Compound; Space group; System; Method; Result
wurtzite GaAs; P63mc; Bi substituting for Ga, 1 in 18; HSE06; substitution energy 2.47 eV
KLiO(110); No. 64; film 12.8 angstroms in thickness; PBEsol+D3(BJ); electron affinity 1.07 eV